First-principles data

[DFT-LDA] Ga3AlAs2Sb2 (space group No. 25), at the lattice parameters of Ga3AlP2Sb2: calculated band gap = 0.16 eV
[r2SCAN meta-GGA] La2CoNi5Cu4 (space group No. 65): ΔHf = -0.18 eV atom⁻¹
[GGA-PBEsol] Ca3GaO (space group No. 221): average DOS within approximately ±0.2 eV of the Fermi level = 0.737 states/eV per atom, Drude plasma energy ħω_p averaged over directions = 3.492 eV, directionally averaged resistivity–mean free path product = 15.31 10⁻¹⁶ Ω m²
[optB88-vdW] BaSrCa2I8 (space group No. 71): ΔHf = -2.08 eV atom⁻¹
[PET-OMat-S (machine-learned potential)] ZrHf2B6 (space group No. 191): K0 = 236 GPa
[DFT-LDA] La2AgCd3 (space group No. 187), pressurized to 1.5 GPa: average DOS within approximately ±0.2 eV of the Fermi level = 0.672 states/eV per atom
[HSE06 hybrid DFT] FrPb2F5 (space group No. 139): elastic tensor component C44 = -1.03 GPa
[BEEF-vdW] InAl3P3As (space group No. 25): cell volume per atom = 22.9 Å^3/atom
[GGA-PBEsol] LaOsSi3 (space group No. 107): lowest zone-centre optic mode frequency (negative when imaginary) = 121.6 1/cm
[r²SCAN+D3(BJ)+SOC] ScPt2In (space group No. 63): average DOS within approximately ±0.2 eV of the Fermi level = 0.422 states/eV per atom
[PET-OMAD-S (machine-learned potential)] In6N3PAs2 (space group No. 157): cell volume per atom = 21.0 Å^3/atom
[vdW-DF-C09] wurtzite CdS (space group P63mc), +1% uniaxial strain along [11-20]: strain energy per atom = 0.309 meV per atom, σ (uniaxial, tension positive) = 0.423 GPa